Simulation summary

H₂O on CH₂CHCHCH₂/Mo(110) at a precoverage of 1.8 CH₂CHCHCH₂/nm², 1.12 nm² cell
functional: rev-vdW-DF2
remark: the layer has a lower arrangement that the search missed
shortest interfacial O–Mo bond, adsorbate O to surface Mo: 2.35 Å
maximum O-H bond length within the adsorbate: 0.99 Å

ZrSiO4 in I41/amd, Cd on Zr's site, in the growth that favours it most, with chemical potentials relative to the elements of -1.59 eV for Cd and -9.21 eV for Zr
functional: r²SCAN with HSE06 band edges
remark: not checked against measurements
formation energy at the VBM for charge state 0: 5.45 eV
formation energy at the VBM for charge state -2: 7.22 eV
defect formation enthalpy with the Fermi energy at midgap: 0.77 eV

ZrC in Fm-3m, bound F–vacancy pair, with the vacancy on the Zr site,, F next to 5 Zr and 2 C, host C displaced off the lattice sites, including the vacancy's formation, F taken from HF with release of H2, removed Zr referred to the pure element
functional: r²SCAN
remark: not checked against measurements
solution energy E_sol excluding zero-point energy: 5.42 eV
solution energy E_sol including zero-point energy: 5.35 eV

bare RuO2(110), ordered monolayer of the amine C8H19N (R-NH2 → RNH2*, R = octyl), 3.4 molecules per nm², 2 per cell
functional: rev-vdW-DF2
remark: not checked against measurements; r2SCAN+rVV10's magnetism here may be an artefact; without spin, though the layer may be magnetic
monolayer formation energy per molecule from the uncoated substrate and the vapor (negative values favorable): -2.48 eV
monolayer formation energy per unit area from the uncoated surface and the gas (negative if favourable): -8.4 eV/nm²

gas-phase abstraction from Nb(CH₃)₃Cl₂ by CH₃ to form Nb(CH₂)(CH₃)₂Cl₂ and CH₄
functional: ωB97X-D3(BJ)
remark: a species has a lower, rearranged form
ΔS of reaction at 1 bar and 298 K: 4.4 J/(mol K)
zero-point energy difference (products minus reactants): 5.7 kJ mol⁻¹

zinc-blende GaP in F-43m, Si on Ga's site next to Si on Ga's site, charge +1, C2v symmetry, atom: the other of the defect's two Si, with 4 P as neighbours
functional: r²SCAN
remark: a nearby empty level may soften the modes too much
single-atom spring constant k_max along the stiffest direction with all other atoms clamped: 13.2 eV/Å²
on-site IFC (intermediate axis, other atoms fixed): 12.6 eV/Å²
lowest eigenvalue of the single-atom Hessian (all other atoms frozen): 9.36 eV/Å²

cubic BAs, vacancy-Be pair (V_B–Be_B), in its lowest form at each charge
functional: HSE06
remark: the spin is unsure; not checked against measurements
P_min (q = 0), lowest principal value of the elastic dipole tensor Pij (P > 0 for expansion): -8.4 eV
intermediate principal elastic dipole component, charge 0 (sign convention: positive = expansive): 2.9 eV
maximum eigenvalue of the elastic dipole tensor Pij for q = 0 (positive = expansive): 14.2 eV

amorphous TaC with one added Y atom, relaxed from the largest voids, mean over sites
functional: r²SCAN
remark: not checked against measurements; a learned potential made the glass; an estimate, as the glass settled further at some sites; the glass settled further at some sites
solution energy with bulk yttrium as the reference state: -1.08 eV

isolated slab with 8 metal-atom layers built from bulk P21/c Hf₀.₅Zr₀.₅O₂ in the (110) orientation, Hf and Zr in alternate planes, with 1 × (O replaced by 2 Cl) on each face per 38 Å² cell
functional: one-shot HSE06 on r²SCAN+rVV10 orbitals and geometries
remark: not checked against measurements
γ_surf (mean of both faces, relative to the crystal and free HCl and H2O at 0 K): 0.56 J/m2
relative energy (references: monoclinic P21/c bulk, free HCl and free H₂O, 0 K): 167.6 meV per cation
parent-crystal ΔE vs. bulk monoclinic (P21/c): 0.1 meV per cation
ΔE per O → 2 Cl exchange vs. the bare slab (HCl in, H₂O out, negative if favorable): -2.101 eV
shift in bulk-based ionization potential from the bare-slab value (averaged over both surfaces): 2.70 eV

Fe/Ti(0001) (single adatom, B step, triangular microfacet)
functional: transition-state theory on RPBE with PBEsol's prefactor
remark: the same calculation in r2SCAN+rVV10 missed its lab check on barriers; the adatom is metastable, as it's lower once it enters or rearranges the surface; functionals disagree on its spin; only a scale, as the barrier is under 3 kT
single-path rate of terrace migration by hopping at 400 °C: 2.3e+11 s⁻¹

N,N'-dimethylacetamidinate complex Al(Me-amd)(C₂H₅)₂ adsorbed on the Al-terminated (100) surface of NiAl, Me-amd: N,N'-dimethylacetamidinate
functional: rev-vdW-DF2
remark: this method missed its lab check; a bond is so stretched that an adsorbate may be little more than its pieces
surface binding energy of the adsorbate, Eb (negative if bound): -3.22 eV
E_f (vs. Al(s), CH₄(g), NH₃(g), H₂(g)): 2.91 eV

corundum-type Ga₂O₃, Co-for-Ga substitution
functional: DD-RSH-CAM
remark: this charge state isn't settled
nearest-neighbor Co-O distance (charge state +4): 1.78 Å
off-centre displacement of the Co atom at charge +4: 0.35 Å